First-principles data

| Formula | Symmetry | System | Theory | Remark | Result |
|---|---|---|---|---|---|
| intermetallic NbCoCu | Imma | - | DFT (PBEsol) | - | maximum distance from Cu to its first-shell neighbors 2.384 angstrom |
| Cu6STe5 | Pmm2 | +0.5% biaxial strain in the (001) plane | PBE+D3(BJ) | - | maximum distance from Cu to its first-shell neighbors 2.706 angstrom; perpendicular strain ε⊥ along the (001) normal -0.721 % |
| silver copper oxide Ag2CuO3 | C2/c | uniaxial strain ε = +4.5% along [100] | DFT (PBEsol) | - | maximum distance from Cu to its first-shell neighbors 1.913 angstrom; mean transverse normal strain -2.334 % |
| LiCuMn2O4 | P-1 | -3.6% biaxial strain in the (001) plane | DFT (PBE) | doubtful: the cells may differ in a second way, such as a distortion that only some of them made, so their differences needn't come from the stated change | maximum distance from Cu to its first-shell neighbors 1.834 angstrom; perpendicular strain ε⊥ along the (001) normal 0.232 % |